Computed values

Formula & Space group & System & Method & Remark & Isotropic hyperfine coupling constant of ¹⁷⁷Hf [MHz] & ¹⁷⁷Hf anisotropic hyperfine parameter b (A∥ = a + 2b) [MHz] \\
\hline
HfO2 & Pca21 & Ta on Hf's site next to Y on Hf's site, charge -1, spin 1/2, about C1 symmetry, nucleus: Hf with 7 O at 1.99 to 2.25 Å, 3.93 Å from the atom with the most spin & HSE & hardly checked against measurements for such a metal; the electron may be partly the host's own; the isotropic part lacks core polarization & 7.81 & 0.52 \\
HfZrO4 & Pc & Al on Zr's site next to Ga on Hf's site, polar orthorhombic phase, Hf and Zr in alternate (001) planes, charge -1, spin 1/2, about C1 symmetry, nucleus: Hf with 7 O at 2.02 to 2.27 Å, 3.23 Å from the atom with the most spin & r²SCAN on HSE06 geometries & this charge is never the stable one; the isotropic part lacks core polarization & -1.46 & -0.04 \\
zinc-blende gallium(III) phosphide & - & Hf_Ga center, charge -1, spin 1, about C3v symmetry, nucleus: Hf with 4 P at 2.48 to 2.49 Å, part of the defect and with the most spin & DD-PBE0 on HSE06 geometries & hardly checked against measurements for such a metal; the orbital term is left out, and may be large; the isotropic part lacks core polarization & -2.49 & -0.80 \\
IGZO (InGaZnO₄) & P2/m & Hf_In–Li_Zn complex, Ga and Zn ordered in rows, charge +1, spin 1/2, on the In site with 6 O at a mean 2.19 Å, about C1 symmetry, nucleus: Hf with 7 O at 2.05 to 2.36 Å, part of the defect, 4.34 Å from the atom with the most spin & HSE & the isotropic part lacks core polarization & -0.59 & 0.13 \\
zircon-type hafnium orthosilicate & - & Y_Hf–Y_Hf complex, charge 0, spin 1, about C2h symmetry, nucleus: Hf with 8 O at 2.10 to 2.30 Å, 4.14 Å from the atom with the most spin, mean of 2 alike & HSE & the isotropic part lacks core polarization & -1.24 & 0.12 \\
monoclinic zirconium dioxide & P2₁/c & Hf_Zr–La_Zr complex, charge 0, spin 1/2, about C1 symmetry, nucleus: Hf with 7 O at 2.02 to 2.50 Å, part of the defect, 2.04 Å from the atom with the most spin & HSE & a lower, rearranged state exists; the isotropic part lacks core polarization & -22.0 & -0.90 \\